Formula, Space group, Method, Volume [Å³ per atom]
V₂Ir₃Zn, "P4/mmm, no. 123", PBEsol, 14